Computed values

r2SCAN with spin–orbit coupling gives PtNi₅ (space group Cmmm, orthorhombic) an orbital moment μL of Pt for b-axis magnetisation of 0.110 μ_B and an orbital contribution to the Pt magnetic moment with spins oriented along the a axis of 0.109 μ_B.